Calculations on AgHgGaBr4 [I-4] with r2SCAN+rVV10 yield a heat of formation of -0.65 eV atom⁻¹. With DFT (r2SCAN), we obtain for AgGe2SiAs4 [Fmm2] a heat of formation of 0.04 eV atom⁻¹. With r2SCAN+rVV10, we obtain for HgGa2Se2S2 [C2] a heat of formation of -0.63 eV atom⁻¹. With r2SCAN+U, we obtain for ZnNiO(AsO4) [Pnma] a heat of formation of -1.34 eV atom⁻¹. With DFT (r2SCAN), we obtain for Sr2Cu3Si5 [Ibam] a heat of formation of -0.32 eV atom⁻¹. Calculations on Cs4Hg2ZnBi2 [C2/m] with r2SCAN+rVV10 yield a heat of formation of -0.38 eV atom⁻¹. With DFT (r2SCAN), we obtain for Ba2Mg2Ag [C2/c] a heat of formation of -0.10 eV atom⁻¹. With r2SCAN+U, we obtain for LuMnF6 [I4/mmm] a heat of formation of -3.52 eV atom⁻¹. Calculations on LaAu5Ga2 [Immm] with DFT (r2SCAN) yield a heat of formation of -0.49 eV atom⁻¹. Calculations on SbOBr (antimony oxybromide) [C2/m] with r2SCAN+rVV10 yield a heat of formation of -1.05 eV atom⁻¹. Calculations on Ra2CdRuO6 [Fm-3m] with DFT (r2SCAN) yield a heat of formation of -1.94 eV atom⁻¹. Calculations on C14H13N3O2 [P-1] with r2SCAN+rVV10 yield a heat of formation of -0.11 eV atom⁻¹.